Within DD-PBE0 on HSE06 geometries, a carbon–vacancy defect pair (C_{N}–V_{N}) in BN (boron nitride) [F-43m] (charge +1, spin 1/2, about Cs symmetry, nucleus: B with 3 N at 1.57 Å and 1 C at 1.62 Å, 5.28 Å from the atom with the most spin) is found to have an isotropic ¹¹B hyperfine coupling constant of 11.8 MHz, a ¹¹B anisotropic hyperfine constant b (A∥ = a + 2b) of 1.81 MHz, a nuclear quadrupole coupling constant of ¹¹B of -0.84 MHz and a local spin population from Voronoi analysis of 0.016 electrons.